Formula; System; Theory; Remark; Packing density with the lowest energy per molecule (out of 3.19 and 3.99) [molecules/nm²]
bare (110) surface of RuAl; ordered monolayer of the alkyne C8H6 (R-C≡CH → RCC* + ½ H2, R = phenyl); r2SCAN+rVV10 on rev-vdW-DF2 geometries; "this kind of calculation missed its lab check; r2SCAN+rVV10's magnetism here may be an artefact"; 3.99